Computed values

When TlCuHfS3 (#63) is calculated with r2SCAN, the single-crystal elastic constant C44 is 13.4 GPa, the single-crystal elastic constant C55 is 35.2 GPa and the single-crystal elastic constant C66 is 22.0 GPa.
We ran r2SCAN on Sr2AgZn (#11) and found that its single-crystal elastic constant C46 is -1.2 GPa.
We ran r2SCAN+rVV10 on La4GeSbSe2 (#10) and found that its single-crystal elastic constant C44 is 53.1 GPa, its single-crystal elastic constant C55 is 52.0 GPa, its single-crystal elastic constant C66 is 39.3 GPa, its single-crystal elastic constant C15 is -21.8 GPa, its single-crystal elastic constant C25 is 19.2 GPa and its single-crystal elastic constant C35 is 0.1 GPa.
We ran r2SCAN on Y2PdSe (#63) and found that its single-crystal elastic constant C44 is 42.0 GPa, its single-crystal elastic constant C55 is 63.0 GPa and its single-crystal elastic constant C66 is 26.6 GPa.